crystal, space group, theory, remark, result
F-43m GaN(110) on Im-3 CoSb3(110), -, r2SCAN+rVV10, -, minimum atom–atom distance between film and substrate 1.92 Å
Y₃AlO₆, Cmc2₁, r²SCAN, -, shear modulus of elasticity 71 GPa; elastic modulus (E) 184 GPa
"Fm-3m Mg2Si(111) on R-3c LaAlO3(01-12), fit 3", -, r2SCAN+rVV10, -, minimum atom–atom distance between film and substrate 1.89 Å
CaSi on amorphous HfO2, -, r²SCAN, a learned potential made the glass, workfunction of the detached gate metal 2.71 eV; W_sep (unrelaxed) 2.51 J/m^2
P4/nmm LaSF(001) on I-42d CuInSe2(110), -, r2SCAN+rVV10 with HSE06 band edges, -, hole barrier from LaSF into CuInSe₂ -1.79 eV; electron barrier from CuInSe₂ into LaSF -0.176 eV
CaZr/amorphous Al₂O₃, -, r²SCAN, a learned potential made the glass, workfunction of the detached gate metal 2.81 eV; W_sep (unrelaxed) 2.64 J/m^2
PbI₂/PtO₂ bilayer, -, r2SCAN+rVV10 with HSE06 band edges, this method failed a lab check: barrier for holes, hole barrier from PtO₂ into PbI₂ -1.37 eV
Ir (111) bonded to BeO (10−10), -, r2SCAN+rVV10, this method failed a lab check: a work of adhesion's change between two substrates, W_sep 0.670 J/m^2; work of adhesion Wad (at most 2γ_metal) 0.670 J/m^2; Young–Dupré contact angle 140 degrees
amorphous Si0.6La0.4O1.31N0.33 on 4H-SiC, -, r2SCAN with hybrid band edges, a learned potential made the glass, "valence band offset (VBO, hole barrier) 1.36 eV"
Fm-3m TiN(100) on F-43m GaSb(100), -, r2SCAN+rVV10 with HSE06 band edges, this method failed a lab check: a barrier's change between two metals on one substrate, n-SBH 0.644 eV; p-SBH -0.0295 eV
ZrCuSiP, P4/nmm, r²SCAN, -, density 5.83 g/cc; energy relative to competing phases 18 meV/atom; E_coh per atom 5.20 eV atom⁻¹; DOS(EF) 0.14 per eV per atom
Cu₂HgSiSe₄ (110) deposited on RbHoSe₂ (10-11), -, r2SCAN+rVV10 with HSE06 band edges, 4f levels left out, hole barrier from Cu₂HgSiSe₄ into RbHoSe₂ 0.340 eV; electron barrier from RbHoSe₂ into Cu₂HgSiSe₄ -1.18 eV
NbBO₄ (110) with a SnSe (010) (Cmcm) overlayer, -, r2SCAN+rVV10, -, W_sep 0.269 J/m^2; minimum atom–atom distance between film and substrate 2.96 Å; interface dipole (ID) -1.37 eV
Sc/amorphous HfO₂, -, r²SCAN, a learned potential made the glass, workfunction of the detached gate metal 3.22 eV; W_sep (unrelaxed) 4.46 J/m^2
BaBiO₃ (10-1) with a TaB₂ (10-11) overlayer, -, r2SCAN+rVV10, -, minimum atom–atom distance between film and substrate 1.46 Å; interface dipole (ID) 0.378 eV
cubic La₂O₃ (110) deposited on AgCl (110), -, r2SCAN+rVV10 with HSE06 band edges, -, hole barrier from La₂O₃ into AgCl -0.887 eV; electron barrier from AgCl into La₂O₃ 1.66 eV
"Cu₂CdSnTe₄ (001) deposited on ZnTe (110), coincidence cell 2", -, r2SCAN+rVV10 with HSE06 band edges, -, hole barrier from Cu₂CdSnTe₄ into ZnTe 1.05 eV; electron barrier from ZnTe into Cu₂CdSnTe₄ -0.472 eV
"BaTe₃ (101) with a BaSiO₃ (001) overlayer, coincidence cell 2", -, r2SCAN+rVV10, -, W_sep 0.438 J/m^2; minimum atom–atom distance between film and substrate 2.56 Å; interface dipole (ID) -1.22 eV
PtSi (011) on Y₂O₃ (110), -, r2SCAN+rVV10 with HSE06 band edges, this method failed a lab check: a barrier's change between two metals on one substrate, n-SBH 1.75 eV; p-SBH 3.93 eV
Si (100) with a ThOTe (001) overlayer, -, r2SCAN+rVV10, -, minimum atom–atom distance between film and substrate 2.60 Å; interface dipole (ID) -0.229 eV
In in contact with InGaP₂ (001), -, r2SCAN with HSE06 band edges, this method failed a lab check: a barrier's change between two contacts on one III–V crystal; this method failed a lab check: a barrier's change between two nitrides or other such compounds on Si or Ge, n-SBH 0.944 eV; p-SBH 0.790 eV
R-3c IrF3(01-12) on R-3c RhF3(01-12), -, r2SCAN+rVV10, -, W_sep 2.56 J/m^2; minimum atom–atom distance between film and substrate 1.99 Å; interface dipole (ID) -0.160 eV
Sr₂In₂O₅ (100) deposited on Mg₂SiO₄ (101), -, r2SCAN+rVV10 with HSE06 band edges, -, hole barrier from Sr₂In₂O₅ into Mg₂SiO₄ 1.74 eV; electron barrier from Mg₂SiO₄ into Sr₂In₂O₅ -2.74 eV
MgTe (11-20) with a tetragonal ZrO₂ (001) overlayer, -, r2SCAN+rVV10, -, W_sep 0.809 J/m^2; minimum atom–atom distance between film and substrate 1.95 Å; interface dipole (ID) -0.503 eV
Ba₃V₂O₈ (0001) with a Ba₃As₂O₈ (0001) overlayer, -, r2SCAN+rVV10, -, W_sep 1.39 J/m^2; minimum atom–atom distance between film and substrate 2.80 Å; interface dipole (ID) 0.0778 eV
TiSi₂ (010) (Cmcm) on Mg₂SiO₄ (100), -, r2SCAN+rVV10 with HSE06 band edges, this method failed a lab check: a barrier's change between two metals on one substrate, n-SBH 2.53 eV; p-SBH 4.25 eV
Bi₂Te₂Se (0001) with a CaMg₂As₂ (0001) overlayer, -, r2SCAN+rVV10, -, W_sep 0.458 J/m^2; minimum atom–atom distance between film and substrate 2.97 Å; interface dipole (ID) -0.376 eV
B₂O₃ (01-11) deposited on GeF₂ (011), -, r2SCAN+rVV10 with HSE06 band edges, -, hole barrier from B₂O₃ into GeF₂ -2.01 eV; electron barrier from GeF₂ into B₂O₃ 1.36 eV
Nb₂Se₃ (10-1) on CdSiAs₂ (110), -, r2SCAN+rVV10 with HSE06 band edges, this method failed a lab check: a barrier's change between two metals on one substrate, n-SBH 0.937 eV; p-SBH 0.517 eV
"Pt₃Si (11-1) on tetragonal BaTiO₃ (100), coincidence cell 2", -, r2SCAN+rVV10 with HSE06 band edges, this method failed a lab check: a barrier's change between two metals on one substrate, n-SBH 0.342 eV; p-SBH 2.94 eV
Fdd2 Y3Ge5(010) on P21/c TaON(100), -, r2SCAN+rVV10, this method failed a lab check: work of separation, W_sep 1.63 J/m^2
BaB₂Se₆ (001) deposited on DyNiSb (110), -, r2SCAN+rVV10 with HSE06 band edges, 4f levels left out, hole barrier from BaB₂Se₆ into DyNiSb -1.21 eV; electron barrier from DyNiSb into BaB₂Se₆ 0.952 eV